First-principles data

HSE06 predicts that a Sr₂Cu₃O₄Br₂(112) slab (space group I4/mmm) (terminated by Cu₂O₂ over Sr, from the bulk band edges) has an IP of 4.98 eV.
r²SCAN+rVV10 gives a KNdGeS₄(101̄) slab (space group P2₁) (terminated by Nd over S, from the bulk band edges) (remark: 4f levels left out) an IP of 5.39 eV.
r²SCAN predicts that a HoOF(0001) slab (space group R3̄m) (terminated by F over Ho, from the bulk band edges) (remark: 4f levels left out) has an IP of 6.86 eV.
r²SCAN gives a cubic In₂Ge₂O₇(110) slab (terminated by half a layer of O over half a layer of InGe, half a layer of O and InGeO₃, from the bulk band edges) an IP of 7.15 eV.
HSE06 gives a BaTa₂V₂O₁₁(0001) slab (space group R3̄m) (terminated by half a layer of Ba over O, from the bulk band edges) an IP of 6.33 eV.
r²SCAN predicts that the (110) surface of ZrMo2O8 (space group C2/c) (ending in O over half a plane of Mo, O, O, 2 O and MoO, from the bulk band edges) has an IP of 9.86 eV.
HSE06 predicts that the (0001) surface of BiScMoO6 (space group P-31c) (ending in half a plane of Bi over 3 O, from the bulk band edges) has an IP of 5.34 eV.
r²SCAN gives the (0001) surface of SrGeTeO6 (space group P312) (ending in half a plane of Sr over 3 O, from the bulk band edges) an IP of 4.77 eV.
HSE06 gives a MgGa₂S₄(010) slab (space group C2/c) (terminated by MgS₂ over Ga₂S₂, from the bulk band edges) an IP of 6.56 eV.
HSE06 predicts that a (001) slab of SrCuO₂(O₂) (space group P1̄) (terminated by O over O and SrO, from the bulk band edges) has an IP of 6.26 eV.
HSE06 predicts that a CaCl2-type PtO₂(100) slab (terminated by O over Pt, from the bulk band edges) has an IP of 8.67 eV.
r²SCAN+U predicts that a ZnNiO₂(101̄1) slab (space group R3̄m) (terminated by half a layer of Zn over O, from the bulk band edges) has an IP of 4.81 eV.
HSE06 predicts that an YAl₃Cl₁₂(101̄2) slab (space group P3₁12) (terminated by Cl over 2 Cl, from the bulk band edges) has an IP of 9.03 eV.
r²SCAN gives the (11-20) surface of Zn2SeS (space group R3m) (ending in Zn2SeS over Zn2SeS, from the bulk band edges) an IP of 5.96 eV.
r²SCAN predicts that a BaCu₂SnS₄(0001) slab (space group P3₁21) (terminated by half a layer of Ba over S, from the bulk band edges) has an IP of 3.47 eV.
HSE06 predicts that a pyrite PtP₂(110) slab (terminated by P over Pt₂P₂, from the bulk band edges) has an IP of 5.65 eV.